First-principles data

- hafnium tungsten oxide HfWO₄ (space group P1̄, No. 2), without spin polarization: DFT (r2SCAN) E_form -2.8 eV atom⁻¹
- PtIn2Te5 (space group R-3m): r2SCAN+rVV10 cell volume per atom 28 Å^3/atom